cubic BAs (F-43m), point defect Fe_B, neutral, 1 unpaired electron, 1e20 defects/cm³ by HSE06 (partly with r2SCAN force constants) + T-matrix and Boltzmann transport (remark: the same calculation in r2SCAN missed its lab check; leaves out scattering by the defect's spin or reorientation; rough, as its spin state depends on the k-points) → mean phonon-defect scattering rate from the force-constant change alone (1.5 THz) 530 ns⁻¹, mean phonon-defect scattering rate from the force-constant change alone (2 THz) 320 ns⁻¹, mean phonon-defect scattering rate from the force-constant change alone (3 THz) 67 ns⁻¹, mean phonon-defect scattering rate from the force-constant change alone (4 THz) 100 ns⁻¹, mean phonon-defect scattering rate from the force-constant change alone (6 THz) 83 ns⁻¹, mean phonon-defect scattering rate from the force-constant change alone (8 THz) 73 ns⁻¹
cubic diamond (C), point defect Li_i, charge -1, no free-carrier scattering, 1e20 defects/cm³ by PBEsol (partly with r2SCAN force constants) + T-matrix and Boltzmann transport (remark: the same calculation in r2SCAN missed its lab check on dopants that give free carriers; from a small supercell, whose images affect the defect strongly) → mean phonon-defect scattering rate from the force-constant change alone (4 THz) 0.24 ns⁻¹, mean phonon-defect scattering rate from the force-constant change alone (6 THz) 1.3 ns⁻¹, mean phonon-defect scattering rate from the force-constant change alone (8 THz) 4.8 ns⁻¹, mean phonon-defect scattering rate from the force-constant change alone (12 THz) 37 ns⁻¹, mean phonon-defect scattering rate from the force-constant change alone (16 THz) 110 ns⁻¹, mean phonon-defect scattering rate from the force-constant change alone (24 THz) 120 ns⁻¹
zinc-blende Ge0.5Si0.5, point defect P_Si, ordered model, charge +1, no free-carrier scattering, 1e20 defects/cm³ by PBEsol (partly with r2SCAN force constants) + T-matrix and Boltzmann transport (remark: the same calculation in r2SCAN missed its lab check on dopants that give free carriers; the real, disordered material conducts heat much less well) → mean phonon-defect scattering rate from the force-constant change alone (0.5 THz) 0.00035 ns⁻¹, mean phonon-defect scattering rate from the force-constant change alone (1 THz) 0.0088 ns⁻¹, mean phonon-defect scattering rate from the force-constant change alone (1.5 THz) 0.073 ns⁻¹, mean phonon-defect scattering rate from the force-constant change alone (2 THz) 0.52 ns⁻¹, mean phonon-defect scattering rate from the force-constant change alone (3 THz) 15 ns⁻¹, mean phonon-defect scattering rate from the force-constant change alone (4 THz) 4.0 ns⁻¹
cassiterite (SnO2), point defect Si_Sn, neutral, 1e20 defects/cm³ by HSE06 (partly with r2SCAN force constants) + T-matrix and Boltzmann transport (remark: the same calculation in r2SCAN missed its lab check) → mean phonon-defect scattering rate from the force-constant change alone (1.5 THz) 0.39 ns⁻¹, mean phonon-defect scattering rate from the force-constant change alone (2 THz) 1.2 ns⁻¹, mean phonon-defect scattering rate from the force-constant change alone (3 THz) 11 ns⁻¹, mean phonon-defect scattering rate from the force-constant change alone (4 THz) 44 ns⁻¹, mean phonon-defect scattering rate from the force-constant change alone (6 THz) 56 ns⁻¹, mean phonon-defect scattering rate from the force-constant change alone (8 THz) 96 ns⁻¹
3C-SiC (F-43m), interstitial As, charge +5, no free-carrier scattering, 1e20 defects/cm³ by PBEsol (partly with r2SCAN force constants) + T-matrix and Boltzmann transport (remark: the same calculation in r2SCAN missed its lab check on dopants that give free carriers; the defect's scattering is probably a little low) → mean phonon-defect scattering rate from the force-constant change alone (2 THz) 0.57 ns⁻¹, mean phonon-defect scattering rate from the force-constant change alone (3 THz) 3.9 ns⁻¹, mean phonon-defect scattering rate from the force-constant change alone (4 THz) 24 ns⁻¹, mean phonon-defect scattering rate from the force-constant change alone (6 THz) 140 ns⁻¹, mean phonon-defect scattering rate from the force-constant change alone (8 THz) 180 ns⁻¹, mean phonon-defect scattering rate from the force-constant change alone (12 THz) 290 ns⁻¹
cubic GaAs, point defect N_i, charge -1, no free-carrier scattering, 1e20 defects/cm³ by PBEsol (partly with r2SCAN force constants) + T-matrix and Boltzmann transport (remark: the same calculation in r2SCAN missed its lab check on dopants that give free carriers; the defect's scattering is probably a little low; from a small supercell, whose images affect the defect strongly; rough, as it relaxed to another structure than r2SCAN's; that move may be an artifact of one k-point; rough, as its distortion may be an artifact of one k-point) → mean phonon-defect scattering rate from the force-constant change alone (0.5 THz) 0.18 ns⁻¹, mean phonon-defect scattering rate from the force-constant change alone (1 THz) 7.3 ns⁻¹, mean phonon-defect scattering rate from the force-constant change alone (1.5 THz) 110 ns⁻¹, mean phonon-defect scattering rate from the force-constant change alone (2 THz) 65 ns⁻¹, mean phonon-defect scattering rate from the force-constant change alone (3 THz) 56 ns⁻¹, mean phonon-defect scattering rate from the force-constant change alone (4 THz) 31 ns⁻¹
ZnInGaO4 (R3m), point defect Sn_In, ordered model, charge +1, no free-carrier scattering, 1e20 defects/cm³ by PBEsol (partly with r2SCAN force constants) + T-matrix and Boltzmann transport (remark: the same calculation in r2SCAN missed its lab check on dopants that give free carriers; the defect's scattering is probably a little low; the real, disordered material conducts heat much less well) → mean phonon-defect scattering rate from the force-constant change alone (0.5 THz) 0.0035 ns⁻¹, mean phonon-defect scattering rate from the force-constant change alone (1 THz) 0.046 ns⁻¹, mean phonon-defect scattering rate from the force-constant change alone (1.5 THz) 0.19 ns⁻¹, mean phonon-defect scattering rate from the force-constant change alone (2 THz) 0.55 ns⁻¹, mean phonon-defect scattering rate from the force-constant change alone (3 THz) 17 ns⁻¹, mean phonon-defect scattering rate from the force-constant change alone (4 THz) 15 ns⁻¹
monoclinic Ga2O3, point defect S_O, threefold (two octahedral Ga neighbors) O site, neutral, 1e20 defects/cm³ by PBEsol (partly with r2SCAN force constants) + T-matrix and Boltzmann transport (remark: the same calculation in r2SCAN missed its lab check; the longest shear waves are probably too slow) → mean phonon-defect scattering rate from the force-constant change alone (1 THz) 0.074 ns⁻¹
periclase (MgO), point defect F_O, charge +1, no free-carrier scattering, 1e20 defects/cm³ by PBEsol (partly with r2SCAN force constants) + T-matrix and Boltzmann transport (remark: the same calculation in r2SCAN missed its lab check on dopants that give free carriers; the defect's scattering is probably a little low) → mean phonon-defect scattering rate from the force-constant change alone (2 THz) 0.35 ns⁻¹, mean phonon-defect scattering rate from the force-constant change alone (3 THz) 1.7 ns⁻¹, mean phonon-defect scattering rate from the force-constant change alone (4 THz) 4.4 ns⁻¹, mean phonon-defect scattering rate from the force-constant change alone (6 THz) 14 ns⁻¹, mean phonon-defect scattering rate from the force-constant change alone (8 THz) 65 ns⁻¹, mean phonon-defect scattering rate from the force-constant change alone (12 THz) 99 ns⁻¹
zinc-blende GaP, point defect W_Ga, charge -1, no free-carrier scattering, 1e20 defects/cm³ by PBEsol (partly with r2SCAN force constants) + T-matrix and Boltzmann transport (remark: the same calculation in r2SCAN missed its lab check on dopants that give free carriers; the defect's scattering is probably a little low; from a small supercell, whose images affect the defect strongly) → mean phonon-defect scattering rate from the force-constant change alone (0.5 THz) 0.0036 ns⁻¹, mean phonon-defect scattering rate from the force-constant change alone (1 THz) 0.056 ns⁻¹, mean phonon-defect scattering rate from the force-constant change alone (1.5 THz) 0.41 ns⁻¹, mean phonon-defect scattering rate from the force-constant change alone (2 THz) 4.6 ns⁻¹, mean phonon-defect scattering rate from the force-constant change alone (3 THz) 42 ns⁻¹
diamond cubic Si (Fd-3m), point defect Y_Si, charge -1, Y relaxed off the site, no free-carrier scattering, 1e20 defects/cm³ by HSE06 (partly with r2SCAN force constants) + T-matrix and Boltzmann transport (remark: the same calculation in r2SCAN missed its lab check on dopants that give free carriers; from a small supercell, whose images affect the defect strongly; rough, as an atom is too loosely held to be harmonic) → mean phonon-defect scattering rate from the force-constant change alone (1 THz) 1.7 ns⁻¹, mean phonon-defect scattering rate from the force-constant change alone (1.5 THz) 210 ns⁻¹, mean phonon-defect scattering rate from the force-constant change alone (2 THz) 32 ns⁻¹, mean phonon-defect scattering rate from the force-constant change alone (3 THz) 130 ns⁻¹, mean phonon-defect scattering rate from the force-constant change alone (4 THz) 230 ns⁻¹, mean phonon-defect scattering rate from the force-constant change alone (6 THz) 170 ns⁻¹
cubic GaSb, point defect Al_Ga, neutral, 1e20 defects/cm³ by r2SCAN + T-matrix and Boltzmann transport (remark: this method missed its lab check) → mean phonon-defect scattering rate from the force-constant change alone (0.5 THz) 0.00053 ns⁻¹, mean phonon-defect scattering rate from the force-constant change alone (1 THz) 0.017 ns⁻¹, mean phonon-defect scattering rate from the force-constant change alone (1.5 THz) 0.46 ns⁻¹, mean phonon-defect scattering rate from the force-constant change alone (2 THz) 1.4 ns⁻¹, mean phonon-defect scattering rate from the force-constant change alone (3 THz) 0.082 ns⁻¹
wurtzite ZnO, point defect Cd_Zn, neutral, 1e20 defects/cm³ by r2SCAN + T-matrix and Boltzmann transport (remark: this method missed its lab check) → mean phonon-defect scattering rate from the force-constant change alone (1.5 THz) 1.5 ns⁻¹, mean phonon-defect scattering rate from the force-constant change alone (2 THz) 8.4 ns⁻¹, mean phonon-defect scattering rate from the force-constant change alone (3 THz) 29 ns⁻¹, mean phonon-defect scattering rate from the force-constant change alone (4 THz) 16 ns⁻¹
wurtzite AlN (P63mc), Ta on Al's site, neutral, 2 unpaired electrons, 1e20 defects/cm³ by HSE06 (partly with r2SCAN force constants) + T-matrix and Boltzmann transport (remark: the same calculation in r2SCAN missed its lab check; leaves out scattering by the defect's spin or reorientation) → mean phonon-defect scattering rate from the force-constant change alone (2 THz) 0.47 ns⁻¹, mean phonon-defect scattering rate from the force-constant change alone (3 THz) 2.6 ns⁻¹, mean phonon-defect scattering rate from the force-constant change alone (4 THz) 9.8 ns⁻¹, mean phonon-defect scattering rate from the force-constant change alone (6 THz) 110 ns⁻¹, mean phonon-defect scattering rate from the force-constant change alone (8 THz) 89 ns⁻¹, mean phonon-defect scattering rate from the force-constant change alone (12 THz) 55 ns⁻¹
hexagonal GaN, point defect Si_i, charge +4, no free-carrier scattering, 1e20 defects/cm³ by r2SCAN + T-matrix and Boltzmann transport (remark: this method missed its lab check on dopants that give free carriers; the defect's scattering is probably a little low) → mean phonon-defect scattering rate from the force-constant change alone (1 THz) 0.18 ns⁻¹, mean phonon-defect scattering rate from the force-constant change alone (1.5 THz) 1.4 ns⁻¹, mean phonon-defect scattering rate from the force-constant change alone (2 THz) 12 ns⁻¹, mean phonon-defect scattering rate from the force-constant change alone (3 THz) 120 ns⁻¹, mean phonon-defect scattering rate from the force-constant change alone (4 THz) 140 ns⁻¹, mean phonon-defect scattering rate from the force-constant change alone (6 THz) 170 ns⁻¹
diamond-cubic Ge (Fd-3m), point defect Si_i, neutral, 1e20 defects/cm³ by r2SCAN + T-matrix and Boltzmann transport (remark: this method missed its lab check) → mean phonon-defect scattering rate from the force-constant change alone (0.5 THz) 0.11 ns⁻¹, mean phonon-defect scattering rate from the force-constant change alone (1 THz) 2.9 ns⁻¹, mean phonon-defect scattering rate from the force-constant change alone (1.5 THz) 99 ns⁻¹, mean phonon-defect scattering rate from the force-constant change alone (2 THz) 100 ns⁻¹, mean phonon-defect scattering rate from the force-constant change alone (3 THz) 86 ns⁻¹, mean phonon-defect scattering rate from the force-constant change alone (4 THz) 42 ns⁻¹
monoclinic HfO2, point defect H_i, charge +1, no free-carrier scattering, 1e20 defects/cm³ by PBEsol (partly with r2SCAN force constants) + T-matrix and Boltzmann transport (remark: the same calculation in r2SCAN missed its lab check on dopants that give free carriers; the defect's scattering is probably a little low; the host's anharmonic force constants fit less well than usual) → mean phonon-defect scattering rate from the force-constant change alone (1.5 THz) 0.44 ns⁻¹, mean phonon-defect scattering rate from the force-constant change alone (2 THz) 1.6 ns⁻¹, mean phonon-defect scattering rate from the force-constant change alone (3 THz) 9.5 ns⁻¹, mean phonon-defect scattering rate from the force-constant change alone (4 THz) 23 ns⁻¹, mean phonon-defect scattering rate from the force-constant change alone (6 THz) 41 ns⁻¹, mean phonon-defect scattering rate from the force-constant change alone (8 THz) 55 ns⁻¹
α-Al2O3 (R-3c), Mn on Al's site, charge -1, 5 unpaired electrons, no free-carrier scattering, 1e20 defects/cm³ by HSE06 (partly with r2SCAN force constants) + T-matrix and Boltzmann transport (remark: the same calculation in r2SCAN missed its lab check on dopants that give free carriers; the defect's scattering is probably a little low; leaves out scattering by the defect's spin or reorientation) → mean phonon-defect scattering rate from the force-constant change alone (2 THz) 0.19 ns⁻¹, mean phonon-defect scattering rate from the force-constant change alone (3 THz) 0.99 ns⁻¹, mean phonon-defect scattering rate from the force-constant change alone (4 THz) 3.5 ns⁻¹, mean phonon-defect scattering rate from the force-constant change alone (6 THz) 41 ns⁻¹, mean phonon-defect scattering rate from the force-constant change alone (8 THz) 83 ns⁻¹, mean phonon-defect scattering rate from the force-constant change alone (12 THz) 110 ns⁻¹
cubic BP, point defect Sn_P, charge -1, no free-carrier scattering, 1e20 defects/cm³ by PBEsol (partly with r2SCAN force constants) + T-matrix and Boltzmann transport (remark: the same calculation in r2SCAN missed its lab check on dopants that give free carriers) → mean phonon-defect scattering rate from the force-constant change alone (1.5 THz) 0.0087 ns⁻¹, mean phonon-defect scattering rate from the force-constant change alone (2 THz) 0.027 ns⁻¹, mean phonon-defect scattering rate from the force-constant change alone (3 THz) 0.14 ns⁻¹, mean phonon-defect scattering rate from the force-constant change alone (4 THz) 0.56 ns⁻¹, mean phonon-defect scattering rate from the force-constant change alone (6 THz) 13 ns⁻¹, mean phonon-defect scattering rate from the force-constant change alone (8 THz) 51 ns⁻¹
zinc-blende InAs, point defect Y_In, neutral, 1e20 defects/cm³ by HSE06 (partly with r2SCAN force constants) + T-matrix and Boltzmann transport (remark: the same calculation in r2SCAN missed its lab check) → mean phonon-defect scattering rate from the force-constant change alone (0.5 THz) 0.21 ns⁻¹, mean phonon-defect scattering rate from the force-constant change alone (1 THz) 7.7 ns⁻¹, mean phonon-defect scattering rate from the force-constant change alone (1.5 THz) 68 ns⁻¹, mean phonon-defect scattering rate from the force-constant change alone (2 THz) 25 ns⁻¹
wurtzite BeO (P63mc), Sb on Be's site, charge +1, no free-carrier scattering, 1e20 defects/cm³ by HSE06 (partly with r2SCAN force constants) + T-matrix and Boltzmann transport (remark: the same calculation in r2SCAN missed its lab check on dopants that give free carriers; the defect's scattering is probably a little low) → mean phonon-defect scattering rate from the force-constant change alone (3 THz) 390 ns⁻¹, mean phonon-defect scattering rate from the force-constant change alone (4 THz) 330 ns⁻¹, mean phonon-defect scattering rate from the force-constant change alone (6 THz) 150 ns⁻¹, mean phonon-defect scattering rate from the force-constant change alone (8 THz) 100 ns⁻¹, mean phonon-defect scattering rate from the force-constant change alone (12 THz) 130 ns⁻¹, mean phonon-defect scattering rate from the force-constant change alone (16 THz) 150 ns⁻¹